First-principles data

With r²SCAN, we obtain for PdAu$_{6}$Zn$_{2}$ (space group C2/m) a shortest Au–Zn bond length of 2.61 Å and a shortest Pd–Au bond length of 2.82 Å.

Calculations on Ni$_{4}$RhZn$_{5}$ (space group P4/mmm) with r²SCAN yield a shortest Ni–Zn bond length of 2.47 Å and a shortest Rh–Zn bond length of 2.56 Å.

With r²SCAN, we obtain for Co$_{4}$Ni$_{7}$Pt (space group P$\bar{1}$) a NN Co–Co separation of 2.41 Å, a shortest Co–Ni bond length of 2.42 Å, a NN Ni–Ni separation of 2.42 Å and a shortest Ni–Pt bond length of 2.51 Å.

Calculations on Ta$_{2}$O$_{3}$(SO$_{3}$)$_{2}$ (space group P2$_{1}$/c) with r²SCAN yield a shortest S–O bond length of 1.52 Å and a shortest Ta–O bond length of 1.89 Å.

With r2SCAN+rVV10, we obtain for KLiPuSe3 (space group Cmcm) a shortest Li–Se bond length of 2.50 Å, a shortest Pu–Se bond length of 2.83 Å and a shortest K–Se bond length of 3.30 Å.

Calculations on Ba$_{2}$NpF$_{8}$ (space group C2/m) with r2SCAN+U yield a shortest Np–F bond length of 2.17 Å and a shortest Ba–F bond length of 2.62 Å.

With r²SCAN, we obtain for SrYIn2 (space group P4/mmm) a shortest Sr–In bond length of 3.37 Å and a shortest Y–In bond length of 3.37 Å.

With r²SCAN, we obtain for TiVFe4 (space group F-43m) a NN Fe–Fe separation of 2.39 Å, a shortest Ti–Fe bond length of 2.81 Å and a shortest V–Fe bond length of 2.81 Å.

With r2SCAN+rVV10, we obtain for Ba$_{4}$AgInSe$_{6}$ (space group P2$_{1}$/c) a shortest In–Se bond length of 2.59 Å, a shortest Ag–Se bond length of 2.65 Å and a shortest Ba–Se bond length of 3.16 Å.

With r²SCAN, we obtain for Sc$_{4}$Ni$_{3}$Al$_{16}$ (space group P4/mmm) a shortest Ni–Al bond length of 2.31 Å, a NN Al–Al separation of 2.63 Å and a shortest Sc–Al bond length of 2.91 Å.

With r²SCAN, we obtain for TiNb$_{4}$Zn (space group P4/mmm) a shortest Nb–Zn bond length of 2.80 Å, a NN Nb–Nb separation of 2.81 Å and a shortest Ti–Nb bond length of 2.87 Å.

Calculations on ScSb (space group P6$_{3}$/mmc) with r2SCAN+rVV10 yield a shortest Sc–Sb bond length of 2.95 Å.

Calculations on Ba3BiP (space group Pnma) with r2SCAN+rVV10 yield a shortest Ba–P bond length of 3.14 Å and a shortest Ba–Bi bond length of 3.53 Å.

With r²SCAN, we obtain for Y$_{3}$Ni$_{7}$B$_{2}$ (space group R$\bar{3}$m) a shortest Ni–B bond length of 2.03 Å, a NN Ni–Ni separation of 2.50 Å and a shortest Y–Ni bond length of 2.90 Å.

Calculations on GdErCl6 (space group C2) with r2SCAN+rVV10 yield a shortest Er–Cl bond length of 2.61 Å and a shortest Gd–Cl bond length of 2.67 Å.

Calculations on YbAu$_{3}$ (space group Pmmn) with r²SCAN yield a NN Au–Au separation of 2.95 Å and a shortest Yb–Au bond length of 2.99 Å.

With r²SCAN, we obtain for Ti$_{2}$VAlC (space group P4/mmm) a shortest V–C bond length of 1.99 Å, a shortest Ti–C bond length of 2.09 Å and a shortest Ti–Al bond length of 2.89 Å.

With r²SCAN, we obtain for Na$_{3}$RhH$_{4}$ (space group Cmcm) a shortest Rh–H bond length of 1.67 Å and a shortest Na–H bond length of 2.24 Å.

With r2SCAN+U, we obtain for Sr$_{2}$YNpO$_{6}$ (space group P2$_{1}$/c) a shortest Np–O bond length of 2.14 Å, a shortest Y–O bond length of 2.26 Å and a shortest Sr–O bond length of 2.49 Å.

Calculations on Sc4Ag2ZnAl (space group R-3m) with r²SCAN yield a shortest Sc–Zn bond length of 2.88 Å, a shortest Sc–Ag bond length of 2.90 Å and a shortest Sc–Al bond length of 2.96 Å.

Calculations on Sr$_{6}$N$_{3}$HI$_{2}$ (space group P$\bar{3}$m1) with r2SCAN+rVV10 yield a shortest Sr–N bond length of 2.63 Å, a shortest Sr–H bond length of 2.85 Å and a shortest Sr–I bond length of 3.42 Å.

With r²SCAN, we obtain for Ba4LaTa10O30 (space group Imm2) a shortest Ta–O bond length of 1.94 Å, a shortest La–O bond length of 2.47 Å and a shortest Ba–O bond length of 2.77 Å.

Calculations on HfPt$_{2}$Cu (space group P4/mmm) with r²SCAN yield a NN Pt–Pt separation of 2.66 Å, a shortest Pt–Cu bond length of 2.72 Å and a shortest Hf–Pt bond length of 2.79 Å.

With r²SCAN, we obtain for PtGeO$_{4}$ (space group Cmmm) a shortest Ge–O bond length of 1.88 Å and a shortest Pt–O bond length of 1.99 Å.

With r²SCAN, we obtain for Y4RuIr (space group C2/c) a shortest Y–Ru bond length of 2.81 Å and a shortest Y–Ir bond length of 2.83 Å.

With r2SCAN+rVV10, we obtain for SnTe$_{2}$S$_{6}$ (space group C2/m) a shortest Sn–S bond length of 2.51 Å and a shortest Te–S bond length of 2.56 Å.

With r2SCAN+rVV10, we obtain for BaAgAuBi2 (space group P21/m) a shortest Ag–Bi bond length of 2.81 Å, a shortest Au–Bi bond length of 2.89 Å and a shortest Ba–Au bond length of 3.38 Å.

With r²SCAN, we obtain for Sr2SiO4 (space group P21/m) a shortest Si–O bond length of 1.62 Å and a shortest Sr–O bond length of 2.46 Å.

With r²SCAN, we obtain for Y$_{2}$Rh$_{5}$ZnGe$_{2}$ (space group P4/mbm) a shortest Rh–Ge bond length of 2.46 Å, a shortest Rh–Zn bond length of 2.73 Å and a shortest Y–Ge bond length of 2.75 Å.

Calculations on Ba$_{3}$Co$_{4}$Ge$_{4}$ (space group I$\bar{4}$3m) with r²SCAN yield a shortest Co–Ge bond length of 2.47 Å and a shortest Ba–Ge bond length of 3.18 Å.

Calculations on CsKCd$_{2}$BiSb (space group P3m1) with r2SCAN+rVV10 yield a shortest Cd–Sb bond length of 2.83 Å, a shortest Cd–Bi bond length of 2.84 Å, a shortest K–Cd bond length of 3.68 Å and a shortest Cs–Bi bond length of 4.03 Å.

Calculations on NaPuBe$_{2}$H$_{8}$ (space group P$\bar{3}$) with r²SCAN yield a shortest Be–H bond length of 1.41 Å, a shortest Na–H bond length of 2.20 Å and a shortest Pu–H bond length of 2.27 Å.